{"compound": "B2 AgCd", "method": "PBE+D3(BJ)", "bulk modulus B [GPa]": 92}
{"compound": "Pr3InC", "space_group": "Pm-3m, #221", "method": "PBE+D4+U", "computed band gap [eV]": 0.00}
{"compound": "Sc2O2S", "space_group": "P63/mmc", "system": "+0.5% uniaxial strain along [1-100]", "method": "DFT (PBEsol)", "total (electronic + ionic) dielectric constant": 17.1}
{"compound": "Zr6Mn7Al16", "space_group": "Fm-3m, #225", "method": "DFT (PBE)", "highest spin moment of any atom [Bohr magnetons]": 2.510}
{"compound": "ordered Ge0.5Si0.5O2", "space_group": "I-4, #82", "method": "DFT (PBE)", "volume [A^3/atom]": 15.9}
{"compound": "MgCu2Se2", "space_group": "P-4m2", "method": "DFT (PBE)", "lowest Γ-point phonon frequency excluding acoustic modes (imaginary reported as negative) [cm-1]": 43.66}
{"compound": "ordered W0.75Mo0.25S2", "space_group": "P-6m2, #187", "method": "PBE+D3(BJ)", "lowest Γ-point phonon frequency excluding acoustic modes (imaginary reported as negative) [cm-1]": 20.45, "average high-frequency dielectric constant": 11.92}
{"compound": "GaAlNP", "space_group": "Pmc21, #26", "system": "+1.5% biaxial strain in the (001) plane", "method": "DFT (PBEsol)", "maximum first-shell Al–neighbour separation r_max [Å]": 1.907, "out-of-plane strain normal to (001) [%]": -0.737}
{"compound": "Y2O3", "space_group": "R-3c, #167", "system": "-0.8% biaxial strain in the (11-20) plane", "observed": "unstrained Y2O3 (Ia-3): band gap 5.6 eV (approximate value)", "method": "DFT (PBE)", "computed lowest direct band-gap energy E_dir [eV]": 4.581}
{"compound": "MoMn4BP", "space_group": "Cmc21, #36", "method": "DFT (PBE)", "cell parameter a [Å]": 10.25, "unit cell dimension b [Å]": 7.969, "cell parameter along the c axis [Å]": 7.596}
{"compound": "fluorite-type CoSi2", "space_group": "Fm-3m", "system": "at 3 GPa", "method": "DFT (PBE)", "electronic density of states near the Fermi level (within about 0.2 eV) [states/eV per atom]": 0.344, "avg. Fermi velocity vF [10⁵ m/s]": 7.471}
{"compound": "PbTi2SiO8", "space_group": "P3m1, #156", "system": "at 3 GPa", "method": "DFT (PBEsol)", "cell parameter a [Å]": 5.818, "cell parameter along the c axis [Å]": 9.610, "theoretical density [g/cc]": 2.705, "mean nearest-neighbour distance [Å]": 1.724, "shortest Si nearest-neighbour distance [Å]": 1.600, "maximum first-shell Si–neighbour separation r_max [Å]": 1.618}
{"compound": "Sc2In2Al3N7", "space_group": "R3m, #160", "method": "DFT (PBEsol)", "computed band gap [eV]": 0.85}
{"compound": "W2SSe3", "space_group": "C2/m", "system": "+3% biaxial strain in the (100) plane, other dimensions held", "method": "MACE-MPA-0+D3(BJ) (machine-learned potential)", "strain energy per atom [meV atom⁻¹]": 27.04, "mean biaxial stress (tension positive) [GPa]": 6.816}
{"compound": "SnCdSeTe", "space_group": "R3m, #160", "method": "DFT (r2SCAN)", "electronic density of states near the Fermi level (within about 0.2 eV) [states/eV per atom]": 0.073}
{"compound": "ScGaN2", "space_group": "R-3m", "system": "on the lattice of ScAlN2", "method": "DFT (PBEsol)", "remark": "without LO-TO splitting", "maximum zone-center phonon frequency (no LO-TO splitting) [cm-1]": 684}